Se (P2/c) by r2SCAN+rVV10 → magnetic moment 0.0 μB/atom